1. GaHg2CuTe3S [Cm], +2.4% (001) biaxial strain: PET-OMAD-S+D3(BJ) (machine-learned potential) lowest optical phonon frequency at Γ (imaginary shown as negative) 30.54 cm^-1
2. ZrTi2C [P63/mmc]: DFT-r2SCAN ρ_calc 5.287 g/cc, mean distance to the closest neighbouring atom 2.356 Å, lattice parameter a 3.066 Å, lattice parameter c 15.35 Å, ⟨d⟩ from the Zr site to its 12 NNs 3.136 Å
3. Ga2AlIn3P6 [C2/m]: DFT-PBEsol formation enthalpy -0.08 eV per atom
4. In3CsBr4 [Cmmm]: rev-vdW-DF2 (remark: doubtful) electron effective mass 0.38 m_0
5. Pd3Si2 [R-3m], +1.2% (0001) biaxial strain: DFT-r2SCAN (remark: without LO-TO splitting) highest-frequency Γ mode without LO–TO splitting 377 cm^-1
6. GeSbSe3 [R3m]: r²SCAN+rVV10 lowest optical phonon frequency at Γ (imaginary shown as negative) 43.05 cm^-1
7. A-type lutetia: DFT-PBEsol lattice parameter a 3.555 Å, lattice parameter c 5.712 Å, ρ_calc 10.57 g/cc, mean distance to the closest neighbouring atom 2.210 Å, average distance between Lu and its 7 nearest neighbours 2.310 Å; vs expt.: Lu2O3 (Ia-3): density 9.4 g/cm³ (powder)
8. Mn3CrHf2 [R-3m], +1.5% uniaxial deformation along [1-100], cell otherwise fixed: r²SCAN+rVV10 (remark: doubtful) average DOS within approximately ±0.2 eV of the Fermi level 0.644 states/eV per atom, spin polarisation near the Fermi level 0.86 %, maximum atom-resolved spin moment 2.834 μ_B
9. VGaF6 [R-3], +1.5% biaxial strain in the (0001) plane: SevenNet-l3i5 (machine-learned potential) lowest optical phonon frequency at Γ (imaginary shown as negative) 46.70 cm^-1
10. BiHBr2 [P63/mmc]: HSE06+D3 (remark: without LO-TO splitting) highest-frequency Γ mode without LO–TO splitting 776 cm^-1
11. Li2TeO3 [P321]: DFT-PBEsol formation enthalpy -1.50 eV per atom
12. InAl3NSb3 [R3m]: DFT-PBEsol average DOS within approximately ±0.2 eV of the Fermi level 0.326 states/eV per atom
13. ordered Cd0.5Hg0.5Se0.25Te0.75 [P3m1]: DFT-HSE06 calculated direct gap E_g,dir 0.259 eV
14. ZnCuAgSiSe4 [I-4]: DFT-r2SCAN (remark: without LO-TO splitting) highest-frequency Γ mode without LO–TO splitting 399 cm^-1
15. InNi2Fe2 [R-3m]: RPA@PBEsol (remark: doubtful: it includes the strain energy of another functional's geometry) formation enthalpy 0.01 eV per atom
16. AlCu [Pmma]: DFT-r2SCAN compression modulus 131 GPa